Computed values

Zn at the Σ9 symmetric tilt grain boundary with [1-10] tilt axis and (114) habit plane in fcc Ir, preferred segregation site, areal solute density 1/1.25 nm⁻²
functional: r²SCAN
solute-to-nearest-Ir distance for the Zn solute: 2.56 angstrom
QTAIM charge of the Zn solute: 0.64 e
Voronoi cell volume of the Zn solute: 15.2 Å^3

the product complex of the gas-phase ligand exchange WH(O)F3 + SiH4 → WH2(O)F2 + SiH3F, singlet
functional: PBE0-D3(BJ)//ωB97X-D3(BJ)
remark: not checked against measurements
enthalpy at 298 K with respect to the infinitely separated reactants: -25.3 kJ/mol

4H-SiC (P63mc), B on Si's site next to Cl on C's site, 4H polytype, charge 0, on the C site with 4 Si at 1.88 to 1.90 Å and the Si site with 4 C at 1.88 to 1.89 Å
functional: r²SCAN
remark: such values missed their lab check
average initial-state C 1s core-level shift (CLS, binding-energy scale) from pristine bulk for 2 atoms in the shell 2.1 Å from the defect center, lower in value of the shell's 2 environments: 0.17 eV
C 1s BE shift vs. defect-free bulk in the initial-state approximation (single atom 2.1 Å from the defect centre, higher-valued of 2 environments at this distance): 0.22 eV
C 1s ΔBE (initial state, defective minus perfect crystal, 2-atom average at 3.3 Å from the defect center): 0.39 eV
initial-state C 1s BE shift vs. pristine bulk (one atom at 3.9 Å from the defect center, lower-valued of 2 distinct environments there): 0.35 eV
C 1s BE shift vs. defect-free bulk in the initial-state approximation (single atom 3.9 Å from the defect centre, higher-valued of 2 environments at this distance): 0.43 eV
C 1s initial-state CLS (binding-energy scale, perfect-crystal reference) of one atom at a distance of 4.1 Å from the defect centre: 0.39 eV

corundum (aluminum oxide), pair made of F replacing O and F replacing O (F_O–F_O), charge +1, spin 1/2, about C2 symmetry, nucleus: Al with 4 O at 1.80 to 1.99 Å, with the most spin, mean of 2 alike
functional: r²SCAN on HSE06 geometries
remark: this charge is never the stable one
aluminum-27 nuclear quadrupole coupling eQV_zz/h: -2.09 MHz
spin density integrated over the atom's Voronoi cell: 0.229 electrons

freestanding HfO2 membrane with (111) faces and 6 cation layers, derived from the polar oIII polymorph (Pca2_1), 1 Si_Hf per 1×2 surface cell (90 Å²) in cation layer 1 from the P+ surface, 2 × (OH⁻ on P+, H⁺ on P−) adsorbed per cell, polar axis ∥ [001]
functional: PBEsol on r²SCAN+rVV10 geometries
remark: not checked against measurements; sensitive to the arrangement of H
vacuum-level step change ΔΔE_vac (doped minus undoped, positive minus negative side of the polarisation): 0.19 eV

HfO2 (polar orthorhombic, No. 29) doped with La and V on 6.25% and 6.25% of the cation sites respectively, fully relaxed, one Hf28La2V2O64 special quasirandom structure (SQS), single-domain, x_1 along the long axis and x_3 along P, with P referenced to fluorite
functional: LDA
remark: not checked against measurements; functionals disagree widely
d33,f piezo coefficient of a clamped thin film (c-axis direction): -5.50 pm/V

splitting of surface-bound AlI3 into surface-bound AlI2 and I on the Al/Rh-terminated (110) face of RhAl already carrying 15.8 adsorbed rhodium atoms per square nanometer, 1.01 nm² of surface per periodic cell
functional: harmonic transition-state theory on r²SCAN+rVV10//rev-vdW-DF2
remark: the same calculation in rev-vdW-DF2 missed its lab check on clean surfaces' barriers; the surface itself rearranges; may be too fast, as any rise to the separated fragments isn't counted
log10 of the probability of reaction per surface impingement from the gas at 300 °C: 0.0

Nb_5 cluster on the clean wurtzite ZnO(10-10) surface, no reaction with the surface
functional: r²SCAN+rVV10
remark: this method missed its lab check; a larger cell may hold a lower, longer shape; rests on an intact structure that is metastable against reacting with the surface; the flat form isn't level
heaped or upright form energy, taken relative to the flat-lying form: 0.07 eV

HfO2 (Pca21), F on O's site next to Y on Hf's site, charge -1, spin 1/2, on the O site with 3 Hf at a mean 2.10 Å, about C1 symmetry, nucleus: Hf with 7 O at 2.06 to 2.22 Å, 3.38 Å from the atom with the most spin
functional: r²SCAN on HSE06 geometries
remark: this charge is never the stable one; the electron may be partly the host's own
spin density integrated over the atom's Voronoi cell: 0.021 electrons

freestanding Hf0.5Zr0.5O2 membrane with (111) faces and 10 cation layers, derived from the polar oIII polymorph (Pca2_1), c-axis polarization, alternating hafnium and zirconium planes, uptake of 4 H2O per face, negative face gaining 1 H⁺ from the positive face, both per 45 Å² cell
functional: one-shot HSE06 on r²SCAN+rVV10 orbitals and geometries
remark: not checked against measurements; some molecules are loosely bound and turn easily; sensitive to the arrangement of H; the k-mesh can miss a band edge
electron affinity χ of the positively poled surface, referenced to the bulk conduction band minimum: 0.86 eV
Eea relative to the bulk conduction-band edge (negatively polarised face): 0.01 eV

Langmuir–Hinshelwood step TaI5* + Si* → TaI4* + SiI* on Si-precovered (11.8 Si per nm²), Si-terminated TaSi2(10-12), 1.53 nm² of surface per periodic cell
functional: harmonic transition-state theory on rev-vdW-DF2
remark: this method missed its lab check on clean surfaces' barriers; an adsorbed state may be short-lived; the surface itself rearranges; the barrier may be too high, as the path starts above the reactants' lowest state; may be too fast, as any rise to the separated fragments isn't counted
log10 of the forward rate constant in s⁻¹ at 200 °C, per site at unit coverages: 3.4
log10 of the forward rate constant in s⁻¹ at 300 °C, per site at unit coverages: 5.0
log10 of the forward rate constant in s⁻¹ at 400 °C, per site at unit coverages: 6.1

amorphous 10:1:1 indium-gallium-zinc oxide, O atom (bonded to 2 In, 1 Ga and 1 Zn; 3.33 Å from the defect) at an O vacancy holding two H (charge +2; as one H on metal and a hydroxyl; the missing O was bonded to 3 In and 1 Ga; nearest metals Ga at 1.8 Å, In at 2.2 Å, In at 2.5 Å, In at 2.8 Å and In at 3.6 Å)
functional: r²SCAN
remark: such values missed their lab check; a learned potential made the glass; includes a lasting rearrangement of the glass
¹⁷O quadrupolar coupling constant C_Q: 2.04 MHz
electric field gradient asymmetry parameter: 0.75

amorphous 4:2:3 indium-gallium-zinc oxide, O atom (bonded to 3 In and 1 Zn; 3.40 Å from the defect) at an O vacancy holding one H (charge -1; as H on metal; the missing O was bonded to 2 In and 1 Ga; nearest metals In at 1.8 Å, In at 1.8 Å, Ga at 2.1 Å, In at 3.1 Å and Ga at 3.2 Å)
functional: r²SCAN
remark: such values missed their lab check; a learned potential made the glass; it may ionize in a larger cell; metals trap two of the electrons, and in HSE06 such forms are almost never as stable as charge +1
¹⁷O quadrupolar coupling constant C_Q: 2.65 MHz
electric field gradient asymmetry parameter: 0.35

amorphous 2:3:1 indium-gallium-zinc oxide, O atom (bonded to 2 In and 2 Ga at 1.86 to 2.62 Å), quenched, defect-free, sample ID 3
functional: r²SCAN
remark: such values missed their lab check; a learned potential made the glass
¹⁷O quadrupolar coupling constant C_Q: -2.90 MHz
electric field gradient asymmetry parameter: 0.50

α-gallium(III) nitride, pair made of Ge replacing Ga and a N interstitial (Ge_Ga–N_i), ground-state structure at each charge state q
functional: r²SCAN
remark: the pair may not be bound; not checked against measurements
relaxation volume (charge state +2, electron reservoir at the VBM): 13.5 Å^3
V_rel (q = +2, EF = CBM): 24.9 Å^3
gradient of formation energy against tensile biaxial strain, (001) plane, charge +2, p-type limit (EF at VBM): -297 meV/%
minimum ∂E_form/∂ε over orientations, uniaxial tension along [100] with lateral relaxation, charge state +2, Fermi level at Ev: -120 meV/%
maximum strain derivative of the defect formation energy over orientations, uniaxial tension along [100], charge state +2, Fermi level at the VBM: -62 meV/%

protolytic elimination of HBr from Sc(NH2)Br2 + NH3 to form Sc(NH2)2Br in the gas phase
functional: PBE0-D3(BJ)//ωB97X-D3(BJ)
remark: the same calculation in ωB97M-V missed its lab check on transition metals' reaction enthalpies
H(products) − H(reactants) at 298 K: 110.2 kJ/mol